Within DFT (r2SCAN), the (001) surface plane of β-BaP2O6 (O-terminated, with O and P beneath, from the bulk band edges) is found to have an ionization energy of 7.66 eV.
Within hybrid DFT (HSE06), the (10-10) surface plane of ZnO (P63mc) (terminated by half a plane of ZnO, with ZnO beneath, from the bulk band edges) is found to have an ionization energy of 6.73 eV. In experiments on ZnO (zincite, P63mc), the ionisation energy is 7.8 eV (film, nanostructure, nanocrystalline coating, surface not cleaned in vacuum, XPS valence band edge).
The (110) surface plane of CoCl2·H2O (Pna21) (H-terminated, with H and O beneath, from the bulk band edges) was studied in r2SCAN+U+rVV10, where its ionization energy equals 6.63 eV.
The (110) surface plane of B20 RuGe (Ge-terminated, with RuGe beneath, from the bulk band edges) was studied in DFT (r2SCAN), where its ionization energy equals 5.03 eV.
The (20-1) surface plane of Pt2SnSe6 (C2/m) (Se-terminated, with 2 Se beneath, from the bulk band edges) was studied in hybrid DFT (HSE06), where its ionization energy equals 5.55 eV.
The (001) surface plane of SrTi(PO4)2 (C2/m) (terminated by half a plane of Sr, with O beneath, from the bulk band edges) was studied in hybrid DFT (HSE06), where its ionization energy equals 5.55 eV.
The (210) surface plane of CsRb2SiF7 (P4/mbm) (terminated by CsF (out of CsSiF), with 2 F, Rb, F, Rb, Si (out of CsSiF), F and F beneath, from the bulk band edges) was studied in hybrid DFT (HSE06), where its ionization energy equals 6.78 eV.
The (0001) surface of PbBi4Te7 (P-3m1) (ending in Te over Bi, Te and Pb, from the bulk band edges) was studied in hybrid DFT (HSE06), where its ionization energy equals 5.28 eV.
The (110) surface plane of Y3MoO7 (C2221) (terminated by half a plane of O, with 2 O, 2 Y, 2 Y, 2 O, 2 O and 3 O beneath, from the bulk band edges) was studied in r2SCAN+U, where its ionization energy equals 5.28 eV.
Within DFT (r2SCAN), the (001) surface plane of PbZr3O8 (I-42m) (terminated by 2 O, with PbZr beneath, from the bulk band edges) is found to have an ionization energy of 7.57 eV.
The (11-20) surface plane of SrBiO3 (R3) (terminated by 2 O, with O beneath, from the bulk band edges) was studied in hybrid DFT (HSE06), where its ionization energy equals 5.93 eV.
Within hybrid DFT (HSE06), the (13-3) surface plane of Ba9La2S12 (C2/m) (terminated by 2 S, with Ba9La2S8 beneath, from the bulk band edges) is found to have an ionization energy of 5.15 eV.